With transition-state theory on rev-vdW-DF2//r2SCAN+rVV10 (no better than guessing on published processes), we obtain for the initial uptake of HfCl4 after the inhibitor acetylacetone (enol) (100 Pa; a layer with a one-molecule gap in each cell wherever it stays) on clean molybdenum (110) versus OH-terminated amorphous SiO2 (4.1 OH/nm²) (precursor partial pressure 10 Pa) (remark: this method missed its lab check on sticking probabilities; first steps on ideal surfaces, not a film's selectivity; one patch of a glass that a learned potential made; the limits are for a further step that takes 1 s or no time; the slab has a lower form; this approach missed its lab check on selectivity; uptake on Mo(110) may be too low) a lower limit of log10 of the uptake rate on Mo(110) over that on SiO2 (150 °C) of -2.2, a lower limit of log10 of the uptake rate on Mo(110) over that on SiO2 (250 °C) of -4.6, a lower limit of log10 of the uptake rate on Mo(110) over that on SiO2 (350 °C) of -6.0, a upper limit of log10 of the uptake rate on Mo(110) over that on SiO2 (150 °C) of 0.1, a upper limit of log10 of the uptake rate on Mo(110) over that on SiO2 (250 °C) of 0.4 and a upper limit of log10 of the uptake rate on Mo(110) over that on SiO2 (350 °C) of 1.0.